Simulation summary

## Ga4Sb3Bi (space group Cc)
vdW-DF2 results
energy relative to the Pm ordering: 0.174 meV/atom

## HfMoO5 (space group Cm), Cm order with 71% unlike pairs
DFT (LDA) results
remark: doubtful: it includes the strain energy of another functional's geometry
energy relative to the Pm ordering: -29.48 meV/atom

## Bi3SbTe6 (space group R-3m)
PBEsol+D3 results
remark: doubtful: it includes the strain energy of another functional's geometry
energy relative to the Pm ordering: -0.053 meV/atom

## TiZrPbCaO6 (space group Amm2)
DFT-PBEsol results
energy relative to the Pm ordering: -7.005 meV/atom

## BiSb3Te6 (space group R-3m)
PBE+D3(BJ) results
energy relative to the Pm ordering: 0.067 meV/atom

## Al2In2SbPAs2 (space group P1), ordered P1 structure with 67% unlike-atom pairs
r2SCAN+D3(BJ) results
remark: doubtful: it includes the strain energy of another functional's geometry
energy relative to the Pm ordering: -1.793 meV/atom

## Al3GaN4 (space group Cm), ordered Cm structure with 46% unlike-atom pairs
DFT-r2SCAN results
energy relative to the Pm ordering: -0.892 meV/atom

## NbTaO5 (space group P1), ordered P1 structure with 67% unlike-atom pairs
optB88-vdW results
remark: doubtful: the cells may differ in a second way, such as a distortion that only some of them made, so their differences needn't come from the stated change
energy relative to the Pm ordering: -5.392 meV/atom

## Zn3MgO4 (space group Cc)
DFT-PBE results
energy relative to the Pm ordering: -0.185 meV/atom

## Mo5W3N8 (space group Pmm2), ordered Pmm2 structure with 31% unlike-atom pairs
PET-OMat-S (machine-learned potential) results
energy relative to the Pm ordering: -45.81 meV/atom

## MoSeTe (space group C2/m)
DFT-PBEsol results
remark: doubtful: it includes the strain energy of another functional's geometry
energy relative to the Pm ordering: 9.147 meV/atom

## AlGaN2 (space group R3m), ordered R3m structure with 25% unlike-atom pairs
PBE+D3(BJ) results
remark: doubtful: it includes the strain energy of another functional's geometry
energy relative to the Pm ordering: 3.985 meV/atom

## Ge2SSe (space group P1)
PET-OMat-S (machine-learned potential) results
remark: doubtful: it includes the strain energy of another functional's geometry
energy relative to the Pm ordering: -0.211 meV/atom

## NbTa2CN2 (space group Cm), ordered Cm structure with 67% unlike-atom pairs
DFT-r2SCAN results
remark: doubtful: it includes the strain energy of another functional's geometry
energy relative to the Pm ordering: 5.013 meV/atom

## AlGaInScN4 (space group P1), ordered P1 structure with 67% unlike-atom pairs
DFT-PBE results
energy relative to the Pm ordering: -3.897 meV/atom

## Zr2CN (space group Pnma)
SCAN results
remark: doubtful: it includes the strain energy of another functional's geometry
energy relative to the Pm ordering: 5.334 meV/atom

## TaSbO5 (space group P1), P1 order with 67% unlike pairs
MACE-MPA-0 (machine-learned potential) results
remark: doubtful
energy relative to the Pm ordering: -15.21 meV/atom